Computed values

| crystal | symmetry | case | functional | remark | highest Γ-point phonon frequency [1/cm] |
|---|---|---|---|---|---|
| NbMoS3Se | P3m1 | +0.75% uniaxial strain along [11-20] | r2SCAN+D3(BJ) | without LO-TO splitting | 425 |